SevenNet-0 (machine-learned potential) predicts that Pb3ZrTi2O9 (#99) ((100) biaxial strain, ε_∥ = +2.4%, ε_⊥ = 0) has an E(ε) − E(0) of 7.326 meV per atom and a mean in-plane normal stress in the tension-positive convention of 3.136 GPa.
revPBE predicts that Ca2CoAg (#123) ((001) biaxial strain, ε = -1%) has an electronic density of states near the Fermi level (within about 0.2 eV) of 1.129 states/eV per atom, an average v_F of 2.393 10⁵ m/s, a degree of spin polarisation around E_F of -68.41 %, a largest single-site spin moment (m_max) of 1.242 Bohr magnetons, an E(ε) − E(0) of 0.605 meV per atom and a mean in-plane normal stress in the tension-positive convention of -0.574 GPa.
Stillinger-Weber (force field) predicts that Zn6Te5S (#157) has a C44 of 22.05 GPa, an isotropic Poisson ratio (VRH) of 0.332, a polycrystalline longitudinal sound velocity of 4.262 km/s, a transverse elastic wave velocity in the polycrystal of 2.138 km/s and a θ_D from the mean sound velocity of 238.7 K.
PBE+D3(BJ) predicts that BiSe (#194) has an electronic density of states near the Fermi level (within about 0.2 eV) of 0.513 states/eV per atom, an average v_F of 8.108 10⁵ m/s and a total-energy difference E − E_P-3m1 of 154.7 meV per atom.
DFT-LDA predicts that Al2B3N3P2 (Cm) (at 10 GPa) has a CBM effective mass of 0.44 m_e.
MACE-MPA-0 (machine-learned potential) predicts that wurtzite ZnTe has a shear modulus (VRH average) of 20.79 GPa, an isotropic Young's modulus in the Voigt–Reuss–Hill (VRH) scheme of 54.32 GPa, a C11 of 76.68 GPa, a C12 of 36.89 GPa, a C13 of 26.41 GPa and a C33 of 88.12 GPa. Experiment gives ZnTe (F-43m) a shear modulus of 23.5 GPa and a Young's modulus of 61.1 GPa.
r²SCAN predicts that TaTi2Si6 (#21) (cell parameters taken from TaTi2Al6) has a calculated band-gap energy of 0.00 eV.
GGA-PBEsol gives fcc Ni a bulk modulus of 225 GPa. Experiment gives it a bulk modulus of 186 GPa (isothermal).
r²SCAN gives orthorhombic MgGeN2 (#33) a hole effective mass (harmonic mean over directions) of 0.599 m_e.
PW91 predicts that ScBa2TaO6 (#123) (P4/mmm atomic arrangement with 67% mixed pairs) has a ΔE_f of -3.44 eV atom⁻¹.
r²SCAN gives Mn2Sb2Te5 (P-3m1) (+3% shear strain between [1-100] and [0001]) an electronic density of states near the Fermi level (within about 0.2 eV) of 0.020 states/eV per atom, a degree of spin polarisation around E_F of 21.99 % and a largest single-site spin moment (m_max) of 4.385 Bohr magnetons.
DFT-LDA predicts that Li3LaPAs (#156) has a hole effective mass (harmonic mean over directions) of 0.458 m_e.
SevenNet-l3i5 (machine-learned potential) gives Ba2SnTiO6 (Pmm2) a volume per atom of 14.0 Å3/atom.
PET-MAD-S 1.6 (machine-learned potential) gives Na5LiS6 (Amm2) (+1.6% biaxial strain in the (010) plane) a volume per atom of 21.9 Å3/atom.
r²SCAN gives Ru2CoPtAl4 (#65) a lattice parameter a of 5.957 Å, a b lattice parameter of 11.70 Å, a c of 3.005 Å, a mass per unit volume of 8.948 g/cm³ and a ⟨d_NN⟩ of 2.543 Å.
r²SCAN predicts that Cu4GaTaO8 (#119) has a volume per atom of 11.4 Å3/atom.